Calculated properties

formula & system & method & remark & reaction barrier [eV] & reverse barrier from the adsorbed products [eV] & overall barrier height including desorption, max(E$_{j}$ − E$_{i}$) over all states i and later states j [eV] \\
\hline
amorphous SiO$_{2}$ surface with 4.1 OH groups per square nanometer & reaction O-H* + O-Al(OH)2* → (O)2Al(OH)* + H2O (condensation; following O-H* + AlMe3 → O-AlMe2* + CH4 and then O-AlMe2* + H2O → O-AlMe(OH)* + CH4 and then O-AlMe(OH)* + H2O → O-Al(OH)2* + CH4; the grafted Al is bonded to one O and one OH of the surface), cell area 1.45 nm² & rev-vdW-DF2//r2SCAN+rVV10 & not checked against measurements; one patch of a glass that a learned potential made & 0.58 & 0.53 & 1.49 \\